Computed values

GAM run on Sr3AgIn(001) surface (Cmcm, No. 63), slab thickness = 5.6 Å (remark: doubtful) finished: N(E) within ~0.2 eV of E_F = 0.975 states/eV per atom
r²SCAN run on EuAl2Ge2(11-20) surface (P-3m1, No. 164), slab thickness = 4.2 Å finished: magnetic moment = 1.40 μ_B/atom